{"compound": "stibiotantalite (TaSbO4)", "method": "r2SCAN with the gap of HSE06, with independent particles", "highest principal refractive index at 450 nm": 2.44}
{"compound": "Ba2Bi2TiNb2O12", "space_group": "Fmm2", "method": "r2SCAN with the gap of HSE06, with independent particles", "highest principal refractive index at 450 nm": 2.39}
{"compound": "AlBe3PSe3", "space_group": "No. 26", "method": "r2SCAN with the gap of HSE06, with independent particles", "highest principal refractive index at 450 nm": 2.68}
{"compound": "rutile-type ZrO2", "space_group": "No. 136", "method": "r2SCAN with the gap of HSE06, with independent particles", "highest principal refractive index at 450 nm": 2.22}
{"compound": "AlBe2PSe2", "space_group": "No. 186", "method": "r2SCAN with the gap of HSE06, with independent particles", "highest principal refractive index at 450 nm": 2.75}
{"compound": "α-AlH3", "method": "r2SCAN with the gap of HSE06, with independent particles", "highest principal refractive index at 450 nm": 2.09}